Task: estimate the PBE result for orthorhombic FeCoHfSi2 [Pbcm].
Answer: calculated gap between filled and empty bands at the mesh's k-points, which can be wider than the band gap (0 if under 0.1 eV) 0.00 eV

Q: What does PBE give for cubic LaSnAlTiO6 [F-43m]?
A: The mean electron mass is 1.50 electron masses.

Q: What does PBEsol give for monoclinic CoAu2Cu [C2/m] ((100) in-plane biaxial strain of +1%)?
A: The longest distance from Cu to its first shell of neighbours is 2.834 Å and the strain normal to the (100) plane is -0.912 %.

Task: estimate the r2SCAN result for monoclinic TiPt3Si4 [Pm] ((001) in-plane biaxial strain of -0.75%) (remark: doubtful: the average over energy may be far from the value at the Fermi level itself, and can even change the other way).
Answer: density of states within about 0.2 eV of the Fermi level 0.501 states/eV per atom

Q: What does LDA give for trigonal ordered GaSe0.5S0.5 [P-3m1]?
A: The volume is 22.2 Å³ per atom.

Task: estimate the SevenNet-l3i5 (machine-learned potential) result for CsCl-type ScPt.
Answer: elastic constant C11 143.0 GPa, elastic constant C12 144.8 GPa and elastic constant C44 36.28 GPa

Q: What does WC give for tetragonal Ba3RhNbO7 [I4mm] (remark: doubtful: it includes the strain energy of another functional's geometry)?
A: The energy of formation is -2.61 eV per atom.

Q: What does optB88-vdW give for Heusler AuAgZn2?
A: The density of states within about 0.2 eV of the Fermi level is 0.246 states/eV per atom and the mean Fermi velocity is 14.13 10⁵ m/s.